Task: estimate the SevenNet-0 (machine-learned potential) result for Hf2Mo2C3 (space group I4/mmm).
Answer: V/N 12.6 Å³/atom

Task: estimate the HSE06+D3(BJ) result for InSnTe3 (space group P-31m).
Answer: bulk modulus 34 GPa

Task: estimate the GGA-PBEsol result for RbAu2PTe4 (space group I222).
Answer: V/N 32.8 Å³/atom

Task: estimate the r²SCAN result for orthorhombic ordered Zr₀.₅Ti₁.₅N (space group Imma) (at a pressure of 8 GPa).
Answer: calculated Eg 0.00 eV